Simulation summary

An In atom (bonded to 5 O at 2.05 to 2.41 Å) in amorphous In-Ga-O with In:Ga = 2:1 (defect-free, quenched sample 5) was studied in r²SCAN (remark: such values missed their lab check, which had only other elements; a learned potential made the glass), where its quadrupole coupling C_Q of ¹¹⁵In equals 310 MHz and its field-gradient asymmetry η equals 0.24.